Compound & Space group & Theory & Result \\
\hline
monoclinic Ag3IrF7 & Cm & DFT-r2SCAN & K/μ 5.36; longitudinal sound velocity 2.82 km/s; transverse elastic wave velocity vt 1.09 km/s; mean sound speed 1.24 km/s; θD 151 K; theoretical minimum κL 0.47 W/m-K \\
Li3Zn2 & R-3m & DFT-r2SCAN & calculated VBM–CBM gap 0.00 eV \\